| Compound | System | Theory | Remark | Result |
|---|---|---|---|---|
| substitutional Zr_Hf defect at the (110) 180° domain wall of Pca2_1 Hf0.5Zr0.5O2 | with the tetragonal pattern reversed and the polar layers in register, cations ordered in planes that alternate along c, charge 0, defect at (0.5, 0.5, 0) of the non-polar parent's cell, one defect per 74 Å² of wall | LDA on r²SCAN+rVV10 geometries | not checked against measurements | binding energy to the wall (positive if they attract) 0.024 eV; size of its energy difference between the two domains 0.001 eV |
| hydroxylated α-Al2O3(0001), with 15.3 bridging OH per nm² | Cl atom (in ClH2Si; bonded to Si; accepting an H bond from O) of the adsorbed product of the step O-H* + SiH2Cl2 → O-SiH2Cl* + HCl, coverage 0.73 per nm² | r²SCAN ΔSCF on r²SCAN+rVV10 geometries | its lab check passed, but had no case like this; the product may have lower forms | core-level Cl 2p3/2 binding energy (from the vacuum level of the adsorbate-free surface, calibrated to one measured line) 204.29 eV |
| an O vacancy with added H near the interface of amorphous SiO2 on amorphous InGaZnO4 (model 2) | 5.7 Å into the amorphous SiO2 from interface 2 | HSE06 | one site in one model; not checked against measurements | binding energy (positive if bound) relative to a free H atom (charge +1 before and after) 4.19 eV; binding energy (positive if bound) relative to a free H atom (charge 0 before and after) 2.68 eV; binding energy (positive if bound) relative to a free H atom (Fermi level at the CBM of amorphous InGaZnO4) 3.91 eV |
| aqueous-phase hydrolysis of the Si-C linkage by water in the Si(NH2)3-CH2SiH3 cluster representing SiCN | associative route in pure H₂O, 3 explicit waters in addition to the reactants | B3LYP-D4/C-PCM | this method missed its lab check; probably overstates the barrier, as another protonated group would leave first | Gibbs energy rise at 25 °C (between the two points that set ωB97M-V's barrier) 153.0 kJ/mol |